Computed values

LiCdZnF6 (P42nm, no. 102)
functional: r²SCAN
Cd 4d orbital occupancy per atom: 9.8
normalized first moment of the occupied Cd 4d projected density of states about EF: -5.25 eV
Zn 3d orbital occupancy per atom: 9.8
normalized first moment of the occupied Zn 3d projected density of states about EF: -4.02 eV
F 2p orbital occupancy per atom: 5.7
normalized first moment of the occupied F 2p projected density of states about EF: -2.08 eV

CsCdSbS3 (P21/m)
functional: r2SCAN+rVV10
Cs 5p orbital occupancy per atom: 6.0
centre of gravity of the occupied Cs 5p states with respect to the top of the valence band: -7.85 eV
Cd 4d orbital occupancy per atom: 10
centre of gravity of the occupied Cd 4d states with respect to the top of the valence band: -7.59 eV
Sb 5s orbital occupancy per atom: 1.9
centre of gravity of the occupied Sb 5s states with respect to the top of the valence band: -7.70 eV

Ba3RhIn3 (C2/m)
functional: r²SCAN
In 5p orbital occupancy per atom: 2.5
normalized first moment of the occupied In 5p projected density of states about EF: -1.53 eV

CoF2 (Pbcn, no. 60)
functional: r2SCAN+U
Co 3d orbital occupancy per atom: 7.1
centre of gravity of the occupied Co 3d states with respect to the top of the valence band: -2.24 eV
F 2p orbital occupancy per atom: 5.7
centre of gravity of the occupied F 2p states with respect to the top of the valence band: -4.27 eV

C8H9IO2 (Cmc21, no. 36)
functional: r2SCAN+rVV10
C 2p orbital occupancy per atom: 2.7
centre of gravity of the occupied C 2p states with respect to the top of the valence band: -5.11 eV
H 1s orbital occupancy per atom: 0.6
centre of gravity of the occupied H 1s states with respect to the top of the valence band: -5.40 eV
O 2p orbital occupancy per atom: 4.1
centre of gravity of the occupied O 2p states with respect to the top of the valence band: -4.73 eV

Sc5As2S (Pnma)
functional: r²SCAN
S 3p orbital occupancy per atom: 4.6
normalized first moment of the occupied S 3p projected density of states about EF: -5.81 eV

LaY6Te8 (Fm-3m)
functional: r2SCAN+rVV10
Te 5p orbital occupancy per atom: 4.5
normalized first moment of the occupied Te 5p projected density of states about EF: -4.13 eV

Hf4RuRh3 (P4/mmm, no. 123)
functional: r²SCAN
Hf 5d orbital occupancy per atom: 2.9
normalized first moment of the occupied Hf 5d projected density of states about EF: -3.36 eV
Ru 4d orbital occupancy per atom: 7.4
normalized first moment of the occupied Ru 4d projected density of states about EF: -3.13 eV
Rh 4d orbital occupancy per atom: 8.3
normalized first moment of the occupied Rh 4d projected density of states about EF: -3.49 eV

Ti2IrPdCu2In2 (P-4m2, no. 115)
functional: r²SCAN
Ti 3d orbital occupancy per atom: 2.9
normalized first moment of the occupied Ti 3d projected density of states about EF: -2.03 eV
Ir 5d orbital occupancy per atom: 8.1
normalized first moment of the occupied Ir 5d projected density of states about EF: -3.05 eV
Pd 4d orbital occupancy per atom: 9.3
normalized first moment of the occupied Pd 4d projected density of states about EF: -3.68 eV

K2LiMnCl6 (P-3m1, no. 164)
functional: r2SCAN+U+rVV10
K 3p orbital occupancy per atom: 6.0
normalized first moment of the occupied K 3p projected density of states about EF: -12.62 eV
Mn 3d orbital occupancy per atom: 5.1
normalized first moment of the occupied Mn 3d projected density of states about EF: -4.05 eV
Cl 3p orbital occupancy per atom: 5.6
normalized first moment of the occupied Cl 3p projected density of states about EF: -2.52 eV

Y2WCrC3 (Cm)
functional: r²SCAN
Y 4d orbital occupancy per atom: 2.0
W 5d orbital occupancy per atom: 4.7
Cr 3d orbital occupancy per atom: 5.0
normalized first moment of the occupied Cr 3d projected density of states about EF: -2.54 eV
C 2p orbital occupancy per atom: 3.3
normalized first moment of the occupied C 2p projected density of states about EF: -3.72 eV

Ni3Al (P63/mmc)
functional: r²SCAN
Ni 3d orbital occupancy per atom: 8.9
normalized first moment of the occupied Ni 3d projected density of states about EF: -1.99 eV
Al 3p orbital occupancy per atom: 2.5
normalized first moment of the occupied Al 3p projected density of states about EF: -4.12 eV

Zr3Ni2In3 (P-62m, no. 189)
functional: r²SCAN
In 5p orbital occupancy per atom: 2.3
normalized first moment of the occupied In 5p projected density of states about EF: -2.92 eV

Ba2Pd4In3Sn (P-4m2, no. 115)
functional: r²SCAN
In 5p orbital occupancy per atom: 2.1
normalized first moment of the occupied In 5p projected density of states about EF: -2.32 eV
Sn 5s orbital occupancy per atom: 1.5
normalized first moment of the occupied Sn 5s projected density of states about EF: -7.23 eV
Sn 5p orbital occupancy per atom: 2.9
normalized first moment of the occupied Sn 5p projected density of states about EF: -2.48 eV

YCuAsO (P4/nmm, no. 129)
functional: r²SCAN
As 4p orbital occupancy per atom: 4.1
normalized first moment of the occupied As 4p projected density of states about EF: -2.93 eV
O 2p orbital occupancy per atom: 4.9
normalized first moment of the occupied O 2p projected density of states about EF: -4.09 eV

Ba2PtAu3 (Pmm2, no. 25)
functional: r²SCAN
Ba 5p orbital occupancy per atom: 6.0
normalized first moment of the occupied Ba 5p projected density of states about EF: -13.64 eV
Pt 5d orbital occupancy per atom: 9.4
normalized first moment of the occupied Pt 5d projected density of states about EF: -2.24 eV
Au 5d orbital occupancy per atom: 9.8
normalized first moment of the occupied Au 5d projected density of states about EF: -4.32 eV

C11H15N5O3 (P-1, no. 2)
functional: r2SCAN+rVV10
N 2p orbital occupancy per atom: 3.6
centre of gravity of the occupied N 2p states with respect to the top of the valence band: -5.91 eV

CuIrS4 (P21/c, no. 14)
functional: r²SCAN
Cu 3d orbital occupancy per atom: 9.7
normalized first moment of the occupied Cu 3d projected density of states about EF: -2.82 eV
Ir 5d orbital occupancy per atom: 7.6
normalized first moment of the occupied Ir 5d projected density of states about EF: -4.60 eV
S 3p orbital occupancy per atom: 4.3
normalized first moment of the occupied S 3p projected density of states about EF: -5.80 eV

PbSc2Se4 (Pnma, no. 62)
functional: r2SCAN+rVV10
Pb 6s orbital occupancy per atom: 2.0
centre of gravity of the occupied Pb 6s states with respect to the top of the valence band: -7.23 eV
Pb 6p orbital occupancy per atom: 1.5
Sc 3d orbital occupancy per atom: 1.6
Se 4p orbital occupancy per atom: 4.7
centre of gravity of the occupied Se 4p states with respect to the top of the valence band: -2.16 eV

Sc8NiSn2 (C2/m, no. 12)
functional: r²SCAN
Sc 3d orbital occupancy per atom: 1.9
normalized first moment of the occupied Sc 3d projected density of states about EF: -1.35 eV
Ni 3d orbital occupancy per atom: 8.8
normalized first moment of the occupied Ni 3d projected density of states about EF: -2.52 eV
Sn 5s orbital occupancy per atom: 1.4
normalized first moment of the occupied Sn 5s projected density of states about EF: -8.01 eV

Mn2Ti3W(PO4)6 (R3)
functional: r2SCAN+U
P 3p orbital occupancy per atom: 1.0
centre of gravity of the occupied P 3p states with respect to the top of the valence band: -7.62 eV
O 2p orbital occupancy per atom: 5.0
centre of gravity of the occupied O 2p states with respect to the top of the valence band: -5.39 eV

Y5Ga2Sb (I4/mcm, no. 140)
functional: r²SCAN
Sb 5s orbital occupancy per atom: 1.5
normalized first moment of the occupied Sb 5s projected density of states about EF: -9.99 eV
Sb 5p orbital occupancy per atom: 3.9
normalized first moment of the occupied Sb 5p projected density of states about EF: -3.27 eV

Pt7In3 (C2/m, no. 12)
functional: r²SCAN
Pt 5d orbital occupancy per atom: 9.0
normalized first moment of the occupied Pt 5d projected density of states about EF: -3.12 eV
In 5s orbital occupancy per atom: 1.1
normalized first moment of the occupied In 5s projected density of states about EF: -6.76 eV
In 5p orbital occupancy per atom: 2.1
normalized first moment of the occupied In 5p projected density of states about EF: -4.68 eV

LaSc3Ni8 (P3m1, no. 156)
functional: r²SCAN
La 5d orbital occupancy per atom: 2.9
normalized first moment of the occupied La 5d projected density of states about EF: -2.76 eV
La 4f orbital occupancy per atom: 0.3
normalized first moment of the occupied La 4f projected density of states about EF: -1.90 eV
Sc 3d orbital occupancy per atom: 1.9
normalized first moment of the occupied Sc 3d projected density of states about EF: -2.30 eV